Simulation summary

| crystal | space group | case | method | remark | heat of formation [eV per atom] | experiment |
|---|---|---|---|---|---|---|
| CoFeTi$_2$ | P4/mmm | - | DFT (PBEsol) | - | -0.45 | - |
| Al$_6$AuNiPt$_2$ | P3m1 | - | optB88-vdW | doubtful: it includes the strain energy of another functional's geometry | -0.77 | - |
| AsC$_2$Hf$_4$Pb | P-6m2 | - | PET-OMat-S (machine-learned potential) | - | -0.84 | - |
| Ag$_2$GeS$_3$ | P1 | - | DFT (PBEsol) | - | -0.12 | Ag2GeS3 (Cmc21): formation enthalpy -198 kJ/mol (298 K, EMF) |
| Pt$_3$Rh$_2$Zn$_3$ | C222 | - | OFR2 | doubtful: it includes the strain energy of another functional's geometry | -0.28 | - |
| LiTiIrSn | F-43m | - | RPA@r2SCAN | doubtful: it includes the strain energy of another functional's geometry | -0.74 | - |
| C$_4$Nb$_2$SiTa | P3m1 | P3m1 configuration, 30% heteroatomic pairs | r2SCAN meta-GGA | - | -0.06 | - |
| BaTaAs2 | P63/mmc | - | DFT-LDA | - | -0.72 | - |